Calculated properties

## gas-phase DEA reaction SnClI3 + e⁻ → SnClI2 + I⁻
r2SCAN-D4//ωB97X-D3(BJ) results
remark: not checked against measurements
thermochemical threshold at 0 K: -0.80 eV